α-O [C2/m] (uniaxial ε_[010] = +2%, ε⊥ = 0) was studied in rev-vdW-DF2 (remark: doubtful: a reported test of magnetic order or of stability may not show what is said of it), where its net spin moment equals 1.0 μB/atom. Sc2Co3Ir3B4 [P6/mmm] (applied [1-100]–[0001] shear of +2.25%) was studied in DFT-r2SCAN, where its net spin moment equals 0.1 μB/atom. Fe3Al2Si [P-3m1] (+2% (0001) biaxial strain) was studied in DFT-r2SCAN (remark: doubtful), where its net spin moment equals 0.2 μB/atom. TiVMo2O6 [R3] was studied in mBEEF (remark: doubtful), where its net spin moment equals 0.4 μB/atom.